InTaSe2 in P-6m2 was studied in r2SCAN+rVV10, where its mass per unit volume equals 8.05 g cm⁻³, its formation energy with respect to competing phases equals -17 meV atom⁻¹, its cohesion energy equals 4.81 eV atom⁻¹ and its DOS at the Fermi level equals 0.36 per eV per atom.
Within r2SCAN+rVV10, Ag (silver) in P3̄m1, no. 164 is found to have a mass per unit volume of 10.22 g cm⁻³, a formation energy with respect to competing phases of 56 meV atom⁻¹, a cohesion energy of 3.11 eV atom⁻¹ and a DOS at the Fermi level of 0.24 per eV per atom. In the lab, Ag (Fm-3m) shows a density of 10.5 g/cm³ (pure). In the lab, Ag (fcc, Fm-3m) shows a cohesive energy of 284.6 kJ/mol.
Pb₂(BF₄)F₃ in P1̄, no. 2 was studied in r2SCAN+rVV10, where its mass per unit volume equals 6.59 g cm⁻³ and its cohesion energy equals 4.70 eV atom⁻¹.
Within r²SCAN, NaTi₂TaN₄ in R3m, no. 160 is found to have a mass per unit volume of 6.94 g cm⁻³, a cohesion energy of 6.14 eV atom⁻¹ and a DOS at the Fermi level of 0.187 per eV per atom.
Ba₈Al₁₂O₂₅ in P4̄3m, no. 215 was studied in HSE06, where its mass per unit volume equals 3.65 g cm⁻³ and its formation energy with respect to competing phases equals 11 meV atom⁻¹.
Within r²SCAN, LaSc3O5 in Cmcm is found to have a mass per unit volume of 5.26 g cm⁻³, a cohesion energy of 6.82 eV atom⁻¹ and a DOS at the Fermi level of 0.431 per eV per atom.
Within r²SCAN, NaTaS₂ in P6₃/mmc, no. 194 is found to have a mass per unit volume of 6.15 g cm⁻³, a formation energy with respect to competing phases of 198 meV atom⁻¹, a cohesion energy of 4.91 eV atom⁻¹ and a DOS at the Fermi level of 0.40 per eV per atom.
Sc2TaNb20S40 in P-1 was studied in LDA, where its mass per unit volume equals 4.95 g cm⁻³, its formation energy with respect to competing phases equals 13 meV atom⁻¹ and its DOS at the Fermi level equals 0.45 per eV per atom.
CdI2-type manganese(II) iodide was studied in r2SCAN+rVV10, where its mass per unit volume equals 5.09 g cm⁻³, its formation energy with respect to competing phases equals -313 meV atom⁻¹ and its cohesion energy equals 2.91 eV atom⁻¹. In experiments on MnI2 (P-3m1), the density is 5 g/cm³ (given as specific gravity) and the cohesive energy is 2.64 eV per atom (heats of formation).
Within r²SCAN, Ba4Cu3Si in Amm2 is found to have a mass per unit volume of 4.96 g cm⁻³, a formation energy with respect to competing phases of 79 meV atom⁻¹, a cohesion energy of 3.17 eV atom⁻¹ and a DOS at the Fermi level of 0.60 per eV per atom.
Within HSEsol, Ag₃In₄O₈ in R3̄m, no. 166 is found to have a mass per unit volume of 6.64 g cm⁻³ and a formation energy with respect to competing phases of 135 meV atom⁻¹.
Ni₃Mn₃(AsO₄)₄ in R32, no. 155 was studied in r2SCAN+U, where its mass per unit volume equals 5.12 g cm⁻³ and its formation energy with respect to competing phases equals 26 meV atom⁻¹.
TlAcTe₂ in R3̄m, no. 166 was studied in r2SCAN+rVV10, where its mass per unit volume equals 7.18 g cm⁻³, its formation energy with respect to competing phases equals 23 meV atom⁻¹ and its cohesion energy equals 4.13 eV atom⁻¹.
MoPoTe in P6₃mc, no. 186 was studied in optB86b-vdW, where its mass per unit volume equals 9.06 g cm⁻³.
Within r²SCAN, ScTiN₂ in Fd3̄m, no. 227 is found to have a mass per unit volume of 4.87 g cm⁻³, a formation energy with respect to competing phases of -2 meV atom⁻¹, a cohesion energy of 6.63 eV atom⁻¹ and a DOS at the Fermi level of 0.30 per eV per atom.
Y₄Be₃O₉ in R3, no. 146 was studied in r²SCAN, where its mass per unit volume equals 4.76 g cm⁻³, its formation energy with respect to competing phases equals 162 meV atom⁻¹ and its cohesion energy equals 6.71 eV atom⁻¹.
Within r²SCAN, Sr₄NiPd₃B₄N₄ in Pccm, no. 49 is found to have a mass per unit volume of 5.97 g cm⁻³, a formation energy with respect to competing phases of 28 meV atom⁻¹, a cohesion energy of 5.20 eV atom⁻¹ and a DOS at the Fermi level of 0.06 per eV per atom.
Within r²SCAN, ThPd₅ in P6/mmm, no. 191 is found to have a mass per unit volume of 11.67 g cm⁻³, a formation energy with respect to competing phases of 81 meV atom⁻¹, a cohesion energy of 5.03 eV atom⁻¹ and a DOS at the Fermi level of 0.58 per eV per atom.
BaO in P63/mmc was studied in r²SCAN, where its mass per unit volume equals 6.20 g cm⁻³, its formation energy with respect to competing phases equals 66 meV atom⁻¹ and its cohesion energy equals 5.13 eV atom⁻¹. When BaO (Fm-3m) is measured, the cohesive energy is 983 kJ/mol (298 K, standard enthalpy of atomisation). When BaO (halite type, Fm-3m) is measured, the density is 6.02 g/cm³.
Al₂Si₉C₉O₄ in P3m1, no. 156 was studied in r2SCAN+rVV10, where its mass per unit volume equals 3.33 g cm⁻³, its formation energy with respect to competing phases equals 94 meV atom⁻¹ and its cohesion energy equals 6.51 eV atom⁻¹.
Within r2SCAN+rVV10, Ag2HgSnSeS3 in Cm is found to have a mass per unit volume of 5.90 g cm⁻³, a formation energy with respect to competing phases of 31 meV atom⁻¹ and a cohesion energy of 3.09 eV atom⁻¹.
CoPt₂ in R3̄m, no. 166 was studied in r²SCAN, where its mass per unit volume equals 17.50 g cm⁻³, its formation energy with respect to competing phases equals 55 meV atom⁻¹, its cohesion energy equals 5.46 eV atom⁻¹ and its DOS at the Fermi level equals 0.81 per eV per atom.
MgNi2O4 in Pmma was studied in r2SCAN+U, where its mass per unit volume equals 4.90 g cm⁻³ and its formation energy with respect to competing phases equals 11 meV atom⁻¹.
Within r²SCAN, NiRhCu₂ZnAl₃ in R3m, no. 160 is found to have a mass per unit volume of 7.15 g cm⁻³, a cohesion energy of 4.30 eV atom⁻¹ and a DOS at the Fermi level of 0.281 per eV per atom.